Computed values

According to scalar-relativistic ωB97M-V, the P + Cs system (two neutral atoms in free space) (pair energy minus the sum of the isolated-atom energies, lowest state found) (remark: not checked against measurements) has a potential energy of interaction with the atoms 0.6 Å apart of 889.4 eV, a potential energy of interaction with the atoms 0.7 Å apart of 539.8 eV, a potential energy of interaction with the atoms 0.8 Å apart of 343.6 eV, a potential energy of interaction with the atoms 0.9 Å apart of 231.5 eV, a potential energy of interaction with the atoms 1 Å apart of 161.5 eV and a potential energy of interaction with the atoms 1.1 Å apart of 112.0 eV.

According to PBEsol + harmonic transition-state theory on rescaled RPBE geometries and vibrations, F migration by the interstitial mechanism in Co (Fm-3m) (ferromagnetic, under 1 bar each of HF and H2, as if the solution stayed dilute and no compound formed) (remark: not checked against measurements) has a base-10 logarithm of the permeability in atoms per meter per second at 100 °C of -48.0, a base-10 logarithm of the permeability in atoms per meter per second at 400 °C of -18.6 and a base-10 logarithm of the permeability in atoms per meter per second at 800 °C of -4.9.

According to PBEsol + Boltzmann transport, Cd2Lu (P6/mmm, #191) (remark: the same calculation in r2SCAN missed its lab check; the phonons aren't converged; the lattice has imaginary phonons at 295 K in one or more functionals) has a phonon-limited electrical resistivity along a at 673 K of 40.7 micro-ohm cm, a ρc(673 K), phonon-limited of 30.1 micro-ohm cm and an average electrical resistivity over crystal directions at 673 K, phonon scattering only of 36.4 micro-ohm cm.

At the optB88-vdW//rev-vdW-DF2 level, the reaction CHCHC* → CCHC* + H* on Ni(111) (remark: the same calculation in rev-vdW-DF2 missed its lab check) shows a reaction barrier measured from the adsorbed reactant of 0.84 eV.

According to LC-ωPBE-D3(BJ)/SMD//B3LYP-D4, the aqueous cleavage of the Si-O bond of Si(OH)2-O in the ring Si(OH)2O(SiH2O)2 (a cluster model of strained SiO2) by HF2⁻ (3 further explicit waters, etchant at 1 mol/L, associative path) (remark: this method missed its lab check; the change with temperature is unreliable) has a log10 of the per-bond transition state theory rate in s⁻¹ at 80 °C in 1 M etchant of 4.0.

At the ωB97M-V//ωB97X-D3(BJ) level, the gas-phase dissociation [(ZnBr2)2]⁺ → ZnBr2⁺ + ZnBr2 (remark: not checked against measurements) shows a reaction energy for dissociation at 0 K of 1.37 eV.

At the r2SCAN+rVV10 level, the reaction Co* + 2 Cl* + 2 NMe3(g) → Co vacancy + CoCl2(NMe3)2(g) at a top Co atom (originally bonded to 5 Cl) on (10-14)-oriented CoCl2 surface (periodic surface cell, 1.49 nm² in area) (remark: not checked against measurements) shows an energy change of the overall reaction per etched atom of 0.09 eV.

According to transition-state theory on RPBE with PBEsol's prefactor, a single Rh adatom at a B-type step on Rh(111) (remark: the same calculation in r2SCAN+rVV10 missed its lab check on barriers; only a scale, as the barrier is under 3 kT) has a rate constant k(400 °C) per path for terrace hops of 1.1e+11 s⁻¹.

At the rev-vdW-DF2 level, Rh(CH2CHCH2)* dissociation to Rh(CH2CHCH)* + H* on the RhAl(110) surface exposing both Al and Rh shows a carbon-hydrogen distance in the activated complex (bond being broken) of 1.68 Å, a magnitude of the imaginary vibrational wavenumber at the saddle point, slab kept rigid of 729 1/cm, a net Bader charge on the adsorbate in the activated complex of -1.21 e and a zero-point energy correction to the forward activation energy of -0.18 eV.

According to HSE06 on r2SCAN+rVV10 geometries, a free-standing (110) film of 2 cation layers cut from tetragonal (P42/nmc) HfO2 (indexed on a 3.6 × 3.6 × 5.2 Å cell, bare, held to its symmetry) (remark: not checked against measurements; keeps its phase only while its symmetry is held; the k-mesh can miss a band edge) has an ionization energy averaged over both surfaces of 6.85 eV, an average electron affinity (EA) of the top and bottom surfaces of 3.68 eV and a calculated bandgap (counting any surface states) of 3.17 eV.

According to r2SCAN with HSE06 band edges, the As_Si defect in disilicon dinitride oxide (Si2ON2) (Cmc21, #36) (at the chemical-potential limit giving the lowest formation energy, Δμ(As) = 0 eV, Δμ(Si) = -1.69 eV (elemental references)) (remark: not checked against measurements) has a charge-state +1 formation energy (EF at the VB maximum) of 1.06 eV, a charge-state 0 formation energy (EF at the VB maximum) of 4.78 eV, a charge-state -1 formation energy (EF at the VB maximum) of 8.32 eV, a charge-state -2 formation energy (EF at the VB maximum) of 14.24 eV and a ΔHf (EF = E_VBM + Eg/2) of 4.37 eV.

At the r²SCAN level, the Ag_i defect in titanium (Ti) (P63/mmc, #194) (remark: not checked against measurements; it pushes an atom of Ti off its site) shows a heat of solution of Ag from bulk silver of 2.77 eV.

At the r2SCAN+rVV10//rev-vdW-DF2 level, CH3N(CH2)CH2CH(CH3)O adsorbed on Ni-terminated δ-Ni2Si(100) (axes b < a < c) (remark: the same calculation in rev-vdW-DF2 missed its lab check) shows a formation energy relative to CH4(g), NH3(g), H2O(g) and H2(g) of 3.61 eV.

According to LAK on r2SCAN geometries, tungsten-doped SnO2 (P42/mnm) with [W_Sn] = 5.7×10²⁰ cm⁻³ (2.08% of that sublattice) (neutral dopants arranged periodically, fixed undoped r2SCAN cell, without spin-orbit interaction) (remark: not checked against measurements; one dopant per cell can't show mixed charge states) has a number of free electrons per dopant atom of 1.

According to ωB97M-V//ωB97X-D3(BJ), loss of O⁻ from gaseous SiF3O⁻ to give SiF3 (remark: not checked against measurements) has a reaction energy for dissociation at 0 K of 7.95 eV.

At the RPBE//r2SCAN+rVV10 level, the ligand transfer F* + NbCl5 → Cl* + NbFCl4, which hands Cl to a top Zn atom (originally bonded to 4 F and 1 O) on fluorine-passivated wurtzite ZnO(10-10) with 11.9 fluorine atoms per nm² (periodic surface cell, 1.34 nm² in area) (remark: r2SCAN+rVV10 missed its lab check on barriers; a higher saddle may lie on the way; a ligand has nearly transferred in the adsorbed state; a lower path may exist; much of the barrier may be the way back from a partly reacted state; the surface is metastable, as it has a lower form) shows an activation energy from the adsorbed state of -0.04 eV.

According to harmonic transition-state theory on optB88-vdW//rev-vdW-DF2, the step in which adsorbed Al(CH3)2 and adsorbed RuCl4 react to give adsorbed Al(CH3)2Cl and adsorbed RuCl3 on Al-terminated RuAl(100) (remark: the same calculation in rev-vdW-DF2 missed its lab check on barriers; a bond is so stretched that an adsorbate may be little more than its pieces) has a log10 kb (s⁻¹ per site, unit coverages) at 300 °C of 4.5.

According to harmonic transition-state theory on r2SCAN+rVV10//rev-vdW-DF2, bond cleavage in Ta(NH)I2* yielding TaNI2* + H* on ε-TaN(10-11) terminated by N atoms (remark: the same calculation in rev-vdW-DF2 missed its lab check on barriers) has a log₁₀ of the forward rate constant kf (s⁻¹) at 200 °C of 2.7, a log₁₀ of the forward rate constant kf (s⁻¹) at 300 °C of 4.5, a log₁₀ of the forward rate constant kf (s⁻¹) at 400 °C of 5.8 and a log10 kb (s⁻¹ per site, unit coverages) at 300 °C of -2.1.

According to ωB97M-V//ωB97X-D3(BJ), gaseous (CH3)2NCH2CHCH3 (remark: not checked against measurements) has an adiabatic electron affinity Eea of 0.07 eV.

According to r2SCAN+rVV10 with PBEsol's Born charges and ε∞, perovskite-type CaHfO3 (single-domain (111) film, -2% epitaxial strain, P21/c phase, pseudocubic setting a ≤ b ≤ c, T = 0 K, fixed strain) (remark: not checked against measurements) has an effective out-of-plane k value over ±1 MV/cm of 27.7, a P(1 MV/cm) − P(0) along the film normal of 2.36 μC/cm2 and a dielectric energy storage density under a field of 1 MV/cm perpendicular to the film of 1.17 J/cm³.

At the r2SCAN+rVV10 level, a surface Mo atom (bonded to H, O and 10 Mo, and to As of the adsorbate; 1.1 Å below the adsorbate-free surface's top heavy atom; one of 2 alike) beside reacted AsH3 (split into AsH (on Mo) and 2 × H (on Mo)) on (110) surface of molybdenum with a 2×1 superstructure of oxygen in threefold hollows at half-monolayer coverage (adsorbed at a surface density of 0.89 × 10¹⁴ per cm²) (remark: other products may be lower) shows a d_Mo-H of 1.86 Å, a d_Mo-O of 2.10 Å, a min. Mo-Mo bond distance of 2.65 Å, a Mo-Mo bond length (max) of 3.24 Å and a substrate–adsorbate bond distance d(Mo–As) of 2.62 Å.

At the ωB97M-V//ωB97X-D3(BJ) level, gaseous IrCl2Br2 (name: dibromodichloroiridium) (remark: not checked against measurements; a ground state's spin is unsure; spin-contaminated) shows a VIE of 9.48 eV and a vertical electron affinity EA_v of 3.67 eV.

According to ωB97X-D3(BJ), gaseous BrF5⁺ (doublet, cation of: bromine pentafluoride) has a distance from the Br centre to the nearest ligand F atom of 1.654 Å, a longest center-to-ligand Br–F distance of 1.712 Å, a smallest F–Br–F bond angle of 90 ° and a largest fluorine–bromine–fluorine bond angle of 177 °.

According to r2SCAN-D4//ωB97X-D3(BJ), the gas-phase dissociative electron attachment e⁻ + TiCp(OMe)2 → TiCp(OMe) + OCH3⁻ (remark: not checked against measurements) has a thermochemical threshold at 0 K of 2.99 eV.

At the r²SCAN level, the v_Al defect in theta-aluminum(III) oxide (lowest-energy configuration for each charge state) (remark: not checked against measurements) shows a ΔV_rel (q = -2, EF = EV) of -1.8 Å^3 and a defect relaxation volume in charge state -2 at EF = E_CBM of -16.1 Å^3.

According to r2SCAN+rVV10, polar orthorhombic (Pca21) ZrO2 with Cr on 12.5% of the cation sites and compensating vacancies on 3.12% of the O sites (σ = 0, one Zr28Cr4O62 SQS supercell, coherent polarization reversal with polar/spacer layer exchange) (remark: not checked against measurements) has a polarization switching barrier of 70.9 meV per formula unit, a ΔE between final and initial polarization states, E_final − E_initial, with dopants kept on their original sites of 39.1 meV per formula unit and a Ps = ΔP/2 along the c axis of 42.5 μC/cm2.

At the ωB97M-V without VV10//ωB97X-D3(BJ) level, gaseous SiH2(NEtMe) (name: (ethylmethylamido)dihydridosilicon) (remark: not checked against measurements) shows a static electronic polarizability (αxx + αyy + αzz)/3 of 12.4 Å^3.

At the r2SCAN+rVV10 level, wurtzite-structure AlN containing 16.7 at.% zinc and 16.7 at.% zirconium relative to total cations ((0001) film, equibiaxial strain -3%, one SQS realization, cell contents Al32Zn8Zr8N48) shows an effective coordination number (ECN) of Al of 4.0, an average length of bonds to Al of 1.876 Å, an effective coordination number (ECN) of Zn of 3.9, an average length of bonds to Zn of 2.010 Å, an effective coordination number (ECN) of Zr of 3.9 and an average length of bonds to Zr of 2.042 Å.

According to PBEsol on HSE06 geometries, the v_Hf defect in hafnium(IV) silicate (HfSiO4) (I41/amd, #141) (charge -1, spin 1/2, about C1 symmetry, nucleus: Si with 4 O at 1.58 to 1.66 Å, 3.24 Å from the atom with the most spin) (remark: this charge is never the stable one; the isotropic part lacks core polarization) has a ²⁹Si isotropic hyperfine coupling constant of 4.22 MHz and a silicon-29 dipolar hyperfine coupling constant (A∥ − A_iso)/2 of -0.22 MHz.

At the HSE06 ΔSCF on r2SCAN+rVV10 geometries level, a C atom (in C2H6N; bonded to 3 H and N; one of 2 alike) of the adsorbed product of the step SiMe3(NMe2) → SiMe3* + NMe2* on clean In2O3(111) (bixbyite, space group Ia-3) (adsorbed at a surface density of 0.56 × 10¹⁴ per cm²) (remark: not checked against measurements; the product may have lower forms) shows a C 1s core-level shift relative to C bonded to 3 H and one N in gas-phase SiMe3(NMe2) of -0.78 eV.

According to CCSD(T)//ωB97X-D3(BJ), the gas-phase dissociative electron attachment e⁻ + BMe2(OAc) → BMe(OAc) + CH3⁻ (remark: not checked against measurements) has a thermochemical threshold at 0 K of 3.45 eV.

According to RPBE//r2SCAN+rVV10, the etch step (*Ge)2(*GeH)GeH + H2O(g) + NH3(g) → (*Ge)2(*GeH)Ge(OH) + H2(g) + NH3(g) (H2O replacing H, with NH3 as the proton's relay) on Ge(100)-(2×1):H with one H per dimer atom (simulation box with 1.28 nm² in-plane area) (remark: not checked against measurements) has a coadsorption energy E_coads of both reactant molecules (negative = bound) of 0.04 eV, an energy of the separated products relative to the separated reactants of 0.08 eV, a reaction energy before product desorption (relative to isolated reactants) of 0.21 eV and an E_des (both gaseous products together) of -0.12 eV.